NH2 adsorbed on Ru(0001) precovered with 3.9 C2H5 per nm², 1.02 nm² cell / rev-vdW-DF2 / nearest-neighbour N_ads–Ru_surf distance 2.07 Å / length of the N–H bond in the adsorbed state 1.03 Å